Ca2Ga2Al5 in P4/mmm by r2SCAN => average Bader volume per Ca atom 13.6 Å3, average Bader volume per Ga atom 28.3 Å3, average Bader volume per Al atom 18.8 Å3